TiMnIrSn [F-43m], (110) surface, 6.5 Å film / HSE06 (remark: doubtful) / E_vac − EF 4.45 eV